According to r²SCAN+rVV10 with HSE06 band edges, F-43m SiC(110) on P42/mnm ZnF2(110) has a VBO (SiC − ZnF2) of 3.96 eV and a CBO (SiC − ZnF2) of 0.03 eV.

At the r²SCAN+rVV10 with HSE06 band edges level, cubic LaAlO3(110) with a fluorite CaF2(110) overlayer shows a VBO (CaF2 − LaAlO3) of -2.85 eV and a CBO (CaF2 − LaAlO3) of 1.78 eV.

According to r²SCAN+rVV10 with HSE06 band edges, spinel ZnCr2O4(111) with a hexagonal Ba4Ta2O9(0001) overlayer has a VBO (Ba4Ta2O9 − ZnCr2O4) of -1.18 eV and a CBO (Ba4Ta2O9 − ZnCr2O4) of 0.17 eV.

At the r²SCAN+rVV10 with HSE06 band edges level, tetragonal AlInAs2(001) [zincblende (100)] with a tetragonal ZnSnAs2(100) overlayer, lattice match 3 (remark: not checked against measurements) shows a VBO (ZnSnAs2 − AlInAs2) of 0.38 eV and a CBO (ZnSnAs2 − AlInAs2) of -0.38 eV.

According to r²SCAN+rVV10 with HSE06 band edges, hexagonal GaN(11-20) with a cubic GaP(100) overlayer has a VBO (GaP − GaN) of 0.87 eV and a CBO (GaP − GaN) of -0.12 eV.

At the r²SCAN+rVV10 with HSE06 band edges level, tetragonal ZrO2(101) with an orthorhombic CuSbS2(001) overlayer shows a VBO (CuSbS2 − ZrO2) of 2.82 eV and a CBO (CuSbS2 − ZrO2) of -1.23 eV.

At the r²SCAN+rVV10 with HSE06 band edges level, hexagonal MnTe(10-10) with a tetragonal TlInSe2(100) overlayer shows a VBO (TlInSe2 − MnTe) of -0.65 eV.

At the r²SCAN+rVV10 with HSE06 band edges level, tetragonal InGaAs2(001) [zincblende (100)] with a tetragonal Ba2SnO4(001) overlayer shows a VBO (Ba2SnO4 − InGaAs2) of -2.95 eV and a CBO (Ba2SnO4 − InGaAs2) of 0.91 eV.

At the r²SCAN+rVV10 with dielectric-dependent hybrid r²SCAN band edges level, cubic Si(110) with a cubic ZnS(110) overlayer shows a VBO (ZnS − Si) of -1.94 eV. Experimentally, the interface of Si with ZnS has a valence band offset of 0.7 eV (in size, (111) face).

At the r²SCAN+rVV10 with HSE06 band edges level, cubic BP(110) with a hexagonal CuScO2(10-10) overlayer shows a VBO (CuScO2 − BP) of -0.94 eV and a CBO (CuScO2 − BP) of 0.76 eV.

At the r²SCAN+rVV10 with HSE06 band edges level, orthorhombic PbZrO3(001) with a cubic AlP(100) overlayer shows a VBO (AlP − PbZrO3) of -0.15 eV and a CBO (AlP − PbZrO3) of -1.42 eV.

At the r²SCAN+rVV10 with HSE06 band edges level, tetragonal Zn3P2(101) with a monoclinic LaNbO4(22-1) overlayer shows a VBO (LaNbO4 − Zn3P2) of -3.67 eV and a CBO (LaNbO4 − Zn3P2) of 0.42 eV.

According to r²SCAN+rVV10 with HSE06 band edges, tetragonal SrAu2O4(110) with a tetragonal ZnSiAs2(110) overlayer has a VBO (ZnSiAs2 − SrAu2O4) of 1.60 eV and a CBO (ZnSiAs2 − SrAu2O4) of 0.17 eV.

At the r²SCAN+rVV10 with HSE06 band edges level, rhombohedral TlSbTe2(0001) with a hexagonal CaP(10-10) overlayer shows a VBO (CaP − TlSbTe2) of -0.22 eV.

According to r²SCAN+rVV10 with HSE06 band edges, orthorhombic PbCl2(100) with a cubic ScPtSb(100) overlayer has a VBO (ScPtSb − PbCl2) of 3.48 eV.

According to r²SCAN+rVV10 with HSE06 band edges, tetragonal MgAs4(100) with a tetragonal ZnSiAs2(110) overlayer has a VBO (ZnSiAs2 − MgAs4) of -0.29 eV and a CBO (ZnSiAs2 − MgAs4) of 0.00 eV.